r²SCAN run on orthorhombic Dy₂HfS₅ (Pnma) finished: cell volume per atom = 20.1 Å³ per atom
r2SCAN+U run on orthorhombic In₂Cr₂F₇ (Cmmm) finished: mean In Bader volume = 19.3 Å3, mean Cr Bader volume = 10.6 Å3, mean F Bader volume = 13.5 Å3
r²SCAN run on orthorhombic CuGaZrS₃ (Cmcm) finished: electron density-of-states effective mass = 4.2 m0, effective density of states in the conduction band at 300 K = 2.2e+20 cm^-3, spacing of the two lowest CBs = 0.00 eV, m_h* = 0.43 m0, m*_DOS,h = 0.43 m0, effective DOS N_v (T = 300 K) = 7e+18 cm^-3
r²SCAN run on orthorhombic Ca₂PdPtGe₄ (Amm2) finished: stiffness coefficient c11 = 118 GPa, stiffness coefficient c12 = 92.1 GPa, stiffness coefficient c13 = 29.0 GPa, stiffness coefficient c22 = 159 GPa, stiffness coefficient c23 = 58.4 GPa, stiffness coefficient c33 = 81.8 GPa
r2SCAN+U run on triclinic Li₅Ni₃Sn₂O₁₀ (P-1) finished: effective DOS N_v (T = 300 K) = 1.9e+20 cm^-3, splitting between the top valence band and the next same-spin band = 0.11 eV, magnitude of the VBM offset between spin channels = 0.62 eV
r²SCAN run on tetragonal Ca₅ZnGa₂ (I4/mcm) (remark: metallic, and in good metals electrons carry most of the heat) finished: bulk-to-shear modulus ratio = 1.92, longitudinal wave velocity = 4.24 km/s, S-wave velocity V_S = 2.35 km/s, average sound velocity = 2.62 km/s, Debye temp. = 252 K, minimum lattice thermal conductivity κ_min = 0.52 W m-1 K-1
r²SCAN run on Zr3Au4 (I4/mmm) finished: heat of formation = -0.62 eV/atom
r2SCAN+U run on monoclinic Ti₄CO₅ (C2/m) finished: titanium 3d occupation number per atom = 2.2, band center ε_3d − E_F of occupied Ti states = -4.91 eV, carbon 2p occupation number per atom = 3.4, band center ε_2p − E_F of occupied C states = -4.22 eV, oxygen 2p occupation number per atom = 4.9, band center ε_2p − E_F of occupied O states = -5.87 eV